First-principles data

Compound, Symmetry, Case, Method, Remark, Result
the reaction CH3NH2* → CH2NH2* + H* on Si-terminated TiSi(210) (axes b < c < a), -, -, harmonic transition-state theory on r²SCAN+rVV10//rev-vdW-DF2, the same calculation in rev-vdW-DF2 missed its lab check on barriers, "decadic logarithm of the forward rate coefficient in s⁻¹ at 200 °C -0.2; decadic logarithm of the forward rate coefficient in s⁻¹ at 300 °C 1.9; decadic logarithm of the forward rate coefficient in s⁻¹ at 400 °C 3.5; 300 °C reverse rate constant per site at unit coverages, log10(k/s⁻¹) 7.4; reactive sticking coefficient at 300 °C (log10) -2.3"
the gas-phase dissociative electron attachment e⁻ + GaBr3(NHMe2) → GaBr2(NHMe2) + Br⁻, -, -, B2GP-PLYP-D3(BJ)//ωB97X-D3(BJ), not checked against measurements, thermochemical onset at 0 K 0.69 eV
CHCHC* → C2H2* + C* on Pt(111), -, -, harmonic transition-state theory on RPBE//rev-vdW-DF2, -, "decadic logarithm of the forward rate coefficient in s⁻¹ at 200 °C 0.0; decadic logarithm of the forward rate coefficient in s⁻¹ at 300 °C 2.3; decadic logarithm of the forward rate coefficient in s⁻¹ at 400 °C 4.0; 300 °C reverse rate constant per site at unit coverages, log10(k/s⁻¹) 1.5"
α-silicon nitride, "P31c, #159", "In replacing Si, 6c site, 4-fold coordinated by nitrogen, average site–N distance 1.74 Å", DD-RSH-CAM, a charge may not be stable; this method missed its lab check on levels, full width at half maximum of the emission band at room temperature for electron capture at charge 0 0.74 eV
"dried amorphous SiO2 with 1.4 × 10¹⁴ free OH/cm² and strained, exposed surface Si", -, "reaction Mo(CO)6 → MoC6O6* (in which the surface's Si-O bond parts), 1.45 nm² slab cell, gas phase at 10 Pa", transition-state theory on ωB97M-V//r²SCAN+rVV10, "r2SCAN+rVV10 missed its lab check on sticking probabilities; one patch of a glass that a learned potential made; the product can fall back, so it assumes a further step that takes 1 s; the slab has a lower form; with estimated vibrations", "log₁₀ of the net reaction rate per surface site (s⁻¹) at 150 °C, side reactions ignored -12.1; log₁₀ of the net reaction rate per surface site (s⁻¹) at 250 °C, side reactions ignored -12.2; log₁₀ of the net reaction rate per surface site (s⁻¹) at 350 °C, side reactions ignored -12.3; log₁₀ of the net reaction rate per surface site (s⁻¹) at 450 °C, side reactions ignored -12.4"
"CH3CH(CH2)CH3(ads) on θ-phase CuAl2(001), Al termination", -, periodic surface cell of 1.46 square nanometres, r²SCAN+rVV10//rev-vdW-DF2, not checked against measurements; lies above a mixture of thinner and denser layers in rev-vdW-DF2, "average formation energy per adsorbate with respect to CH4 and H2 gases, 2.1 adsorbates/nm² 2.28 eV"
tetragonal germanium dioxide, -, "Co replacing Ge, lowest-energy configuration for each charge state", DD-r²SCAN, the supercell may bias an open shell's anisotropy; not checked against measurements, "lowest eigenvalue of the elastic dipole tensor in charge state 0 (positive for lattice expansion) -4.3 eV; P_2 (q = 0), elastic dipole tensor eigenvalue with P_1 ≤ P_2 ≤ P_3 (positive for expansion) -2.7 eV; largest eigenvalue of the defect force-dipole tensor at charge 0 (positive when the defect expands the lattice) -2.0 eV"
tungsten disilicide, "I4/mmm, #139", "C11b phase, pure shear stress on the (010) plane in the [100] direction", PBEsol, past the first instability in r2SCAN, true shear stress τ at γ = 17.5% 31.1 GPa; true shear stress τ at γ = 21% 34.4 GPa; true shear stress τ at γ = 24.5% 36.5 GPa; true shear stress τ at γ = 28% 37.1 GPa; true shear stress τ at γ = 29.8% 36.6 GPa; true shear stress τ at γ = 31.5% 9.95 GPa
amorphous In-Zn-O with In:Zn = 1:3, -, "O atom (bonded to 2 In and 2 Zn at 2.05 to 2.24 Å), defect-free quenched configuration #3", LAK on r²SCAN geometries, such values missed their lab check; a learned potential made the glass, ¹⁷O quadrupolar coupling constant C_Q 2.81 MHz
Ni vacancy on Si-terminated fluorite NiSi2(111), -, most stable bulk-truncated termination, RPBE, not checked against measurements; which defect holds an off-stoichiometry is unsure; a lower form of the defect may exist; this ideal face wouldn't be stable in equilibrium, "effective formation energy for the stoichiometric composition of the bulk at 300 °C, relative to that bulk 0.76 eV"
amorphous Sc2O3, -, "one H2O molecule, at one cell's lowest site, centred 1.94 Å from the nearest atom of the undisturbed glass, closest contact H to O 1.26 Å", PBE0-D3(BJ) on r²SCAN+rVV10 geometries, "not checked against measurements; a learned potential made the glass; bonds of the glass change; for the intact gas, which may also react with the glass", "binding energy of the dissolved species in the host (free gas as zero, negative if bound) 0.47 eV"
"H-covered Si(001)-2×1, with one C atom just under the site", -, "reaction GeH4(g) + H* → GeH3* + H2(g) (exchange with a surface group; the molecule's Ge atom gives one of its own H atoms to the leaving group, and takes the surface's) at a surface Si atom, 2.36 nm² cell", transition-state theory on rev-vdW-DF2//r²SCAN+rVV10, not checked against measurements, log10 of the rate in s⁻¹ per unoccupied site for gas-phase reactant at 1 Torr crossing the barrier at 400 °C -8.1; log10 of the rate in s⁻¹ per unoccupied site for gas-phase reactant at 1 Torr crossing the barrier at 600 °C -5.0; log10 of the rate in s⁻¹ per unoccupied site for gas-phase reactant at 1 Torr crossing the barrier at 800 °C -3.0; log10 of the rate in s⁻¹ per unoccupied site for gas-phase reactant at 1 Torr crossing the barrier at 1000 °C -1.6
a-InGaZnO4 with a surface OH coverage of 6.9 per nm², -, "reaction HfCl4 → HfCl3* + Cl* at a full inhibitor layer of aniline (bound by aniline + OH* → C6H6N* + H2O; 4.3 per nm²), 1.16 nm² slab cell, gas phase at 10 Pa", transition-state theory on rev-vdW-DF2//r²SCAN+rVV10, "not checked against measurements; an unconfirmed saddle; one patch of a glass that a learned potential made; the product can fall back, so it assumes a further step that takes 1 s; the slab has a lower form; with estimated vibrations", "log₁₀ of the net reaction rate per surface site (s⁻¹) at 150 °C, side reactions ignored -20.5; log₁₀ of the net reaction rate per surface site (s⁻¹) at 250 °C, side reactions ignored -19.3; log₁₀ of the net reaction rate per surface site (s⁻¹) at 350 °C, side reactions ignored -18.4"
"amorphous multicomponent oxide with In, Ga and Zn cations in a mole ratio of 1:3:6", -, "O atom (bonded to 2 In and 1 Zn; 2.43 Å from the defect) at an O vacancy holding one H (charge -1; as H on metal; the missing O was bonded to 2 In, 1 Ga and 1 Zn; nearest metals In at 2.0 Å, Zn at 2.0 Å, Ga at 2.5 Å, In at 2.6 Å and Zn at 3.1 Å)", HSE06 on r²SCAN geometries, "such values missed their lab check; a learned potential made the glass; the structure isn't a minimum in HSE06; metals trap two of the electrons, and in HSE06 such forms are almost never as stable as charge +1; includes a lasting rearrangement of the glass", ¹⁷O quadrupolar coupling constant C_Q 3.55 MHz
the reaction cyclo[CH2CH2CH2CH2CHCH]* → cyclo[CH2CH2CH2CHCHCH]* + H* on Mo(321), -, -, rev-vdW-DF2, -, "C-H bond length in the transition state (breaking bond) 1.53 Å; ν_imag of the transition state (magnitude, slab frozen) 735 cm^-1; Bader charge on the adsorbate in the transition state (net) -0.66 e; zero-point energy correction to the forward activation energy -0.09 eV"
CuAu-I ordered InGaAs2, P-4m2, "C on As's site, In and Ga in alternate (001) planes (the real alloy is mostly random), charge -1, atom: As with 2 Ga at 2.50 to 2.57 Å and 2 In at 2.62 Å, 4.0 Å from the defect", PBEsol ΔSCF on r²SCAN geometries, such values missed their lab check; one k-point can split like atoms by about 0.3 eV, "E_B(As 3d) − E_B(As 3d, perfect crystal) -0.27 eV"
the gas-phase ion-pair formation e⁻ + SiCl(OH)3 → SiCl(OH)2⁺ + OH⁻ + e⁻, -, -, r²SCAN-D4//ωB97X-D3(BJ), not checked against measurements, thermochemical onset at 0 K 11.17 eV
"cation-anion co-doped m-ZrO2 (P21/c), Ta on 12.5% of cation sites, N on 6.25% of anion sites", -, "σ = 0, single SQS configuration, Zr28Ta4O60N4", r²SCAN+rVV10, -, "ε_r^S (static, mean) 21.0; smallest principal component of the clamped static dielectric tensor 16.9; middle eigenvalue of the static dielectric tensor at fixed strain 22.8; largest principal static relative permittivity ε^S 23.5"
amorphous Al2O3 surface at a coverage of 7.2 OH per nm², -, "C atom (bonded to 3 F and C; one of 2 alike) of intact adsorbed hexafluoroacetylacetone (enol), adsorbed at an areal density of 0.90/nm²", PBEsol ΔSCF on r²SCAN+rVV10 geometries, "not checked against measurements; one small patch, and a learned potential made the glass; the surface is metastable, as it has a lower form; less sure, as electrons probably drifted into a level that the hole pulls down", "C 1s XPS chemical shift vs. gas-phase Hhfac (reference C bound to 3 F and C, heavy-neighbor distances 1.34, 1.34, 1.34 and 1.52 Å) -1.23 eV"
gas-phase dissociative electron attachment e⁻ + RhCp(C2Me2) → RhCp⁻ + MeC≡CMe, -, C2Me2: 2-butyne, r²SCAN-D4//ωB97X-D3(BJ), not checked against measurements, thermochemical onset at 0 K 2.11 eV
SiBr3I adsorbed on Si-terminated ZrSi2(021) (axes c < a < b), -, -, rev-vdW-DF2, this method missed its lab check on binding energies, free energy of adsorption with harmonic vibrational contributions at 200 °C and 10 Pa 0.54 eV; free energy of adsorption with harmonic vibrational contributions at 300 °C and 10 Pa 0.80 eV; free energy of adsorption with harmonic vibrational contributions at 400 °C and 10 Pa 1.06 eV
"amorphous multicomponent oxide with In, Ga and Zn cations in a mole ratio of 1:1:4", -, "In atom (bonded to 5 O; 3.93 Å from the defect) at an O vacancy holding one H (charge -1; as H on metal; the missing O was bonded to 1 In and 3 Zn; nearest metals Ga at 1.5 Å, In at 1.8 Å, Zn at 2.5 Å, Zn at 2.6 Å and Zn at 3.3 Å)", HSE06 on r²SCAN geometries, "such values missed their lab check, which had only other elements; a learned potential made the glass; metals trap two of the electrons, and in HSE06 such forms are almost never as stable as charge +1", quadrupole coupling constant C_Q of ¹¹⁵In -188 MHz
"amorphous multicomponent oxide with In, Ga and Zn cations in a mole ratio of 10:1:1", -, "O atom (neighbours In at 2.11 Å (which has 5 O), In at 2.19 Å (6 O), In at 2.24 Å (5 O), In at 2.33 Å (6 O)), melt-quench model no. 1, without defects, 1 eV smearing, energy calibration from the experimental ZnO peak position", LAK with a full core hole on r²SCAN geometries, such values missed their lab check; a learned potential made the glass, onset energy of the oxygen K-edge NEXAFS spectrum at the 0.25 Mb level 531.36 eV; centre of gravity of the oxygen K-edge X-ray absorption spectrum over 528–548 eV 538.13 eV; O K-edge NEXAFS peak position (1st of 2) 533.7 eV; hν at the 2nd of 2 O K-edge absorption maxima 538.2 eV
Fe in place of Ti paired with a vacancy of O at the head-to-tail 90° domain wall on (101) in tetragonal PbTiO3, -, "charge +1, defect at (0.5, 0.5, 0.5) and (1, 0.5, 0.5) of the non-polar parent's cell, one defect per 89 Å² of wall", r²SCAN+rVV10, -, "shortest bond distance around Fe at the energetically preferred domain-wall site 1.95 Å; Bader atomic charge of Fe in the minimum-energy configuration at the domain wall 1.80 e; magnetic moment of Fe (at its best place at the wall) 4.02 μB; shortest bond distance around Fe in the more stable domain 1.95 Å; Q_B(Fe), lower-energy domain 1.81 e; magnetic moment of Fe (in its preferred domain) 4.02 μB"